First-principles data

With DFT-HSE06, we obtain for rhombohedral magnesium hafnate (MgHfO3) [R-3] (temperature: 300) a maximum directional lattice thermal conductivity κ_lat at T = 300 K (BTE with HSE06 force constants) of 8.60 W/m-K, a Tr(κL)/3 of the isotope-pure crystal at 300 K from the phonon Boltzmann equation with HSE06 of 8.57 W/m-K, a relative weight of the four-phonon channel in the scattering of phonons that carry heat, from HSE06-based Boltzmann transport at 300 K of 4.8 %, a Λ50 at 300 K (phonon BTE, HSE06) of 71.1 nm, a lattice thermal conductivity κa at 300 K (Boltzmann transport, HSE06 hybrid functional) of 8.60 W/m-K and a lattice contribution to the thermal conductivity along b at 300 K (Boltzmann transport, HSE06 hybrid functional) of 8.60 W/m-K.

With isotropic Eliashberg theory in r²SCAN, we obtain for tetragonal dizirconium silicide (Zr2Si) [I4/mcm] a superconducting transition temperature from isotropic Eliashberg theory of 0.0 K.

With DFT-r2SCAN, we obtain for the (1 1 -1) facet of monoclinic ZnInGeAs3 [Cm] a surface energy per unit area of 0.69 J/m².

With phonons alone in PBEsol, at 300 K, we obtain for TiMoB2 [Amm2] a 300 K mean free path of conduction electrons of 19.9 nm.